DFT results

1. a free-standing (011) film of 8 cation layers cut from monoclinic (P21/c) HfO2, with 2 H2O taken up on each face per 37 Å² cell: r2SCAN+rVV10 (remark: not checked against measurements) mean cation–O bond length for 3-coordinate O at the surface 2.08 angstrom, mean Bader charge qB of μ_3-O at the surface -1.31 e, average metal–OH bond length of surface μ_1-OH 1.99 angstrom, average net charge from Bader analysis of surface OH coordinated to 1 metal center -0.67 e, average bond length of surface OH bridging 2 metal atoms 2.12 angstrom, mean Bader charge of surface μ_2-OH -0.67 e
2. unsupported (111) nanosheet of 5 cation layers taken from the cubic P-43m polymorph of ZrO2, with 4 H2O taken up on each face per 45 Å² cell: r2SCAN+rVV10 (remark: not checked against measurements; the film left that phase as it relaxed, and what it became depends on the search; some molecules are loosely bound and turn easily; sensitive to the arrangement of H) mean M–(μ_3-O) bond distance on the face with the higher vacuum energy level 2.11 angstrom, Bader charge averaged over O atoms bound to 3 cations on the face of higher vacuum level -1.33 e, mean M–(μ_4-O) bond distance on the face with the higher vacuum energy level 2.21 angstrom, Bader charge averaged over O atoms bound to 4 cations on the face of higher vacuum level -1.35 e, mean d(cation–OH) for OH bonded to 1 cation on the face with higher E_vac 2.07 angstrom, mean q_Bader of OH bound to 1 cation (face with higher E_vac) -0.67 e
3. free-standing (-111) slab of monoclinic (P21/c) Hf0.5Zr0.5O2 with 8 cation layers, Hf and Zr in alternate planes, with 4 × (O replaced by 2 F) on each face per 44 Å² cell: r2SCAN+rVV10 (remark: not checked against measurements) mean d(M–O_3c) on the lower-E_vac face 2.06 angstrom, mean Bader (AIM) charge per O atom bonded to 3 cations at the face whose vacuum level lies lower -1.25 e, mean d(M–O_4c) on the lower-E_vac face 2.20 angstrom, mean Bader (AIM) charge per O atom bonded to 4 cations at the face whose vacuum level lies lower -1.33 e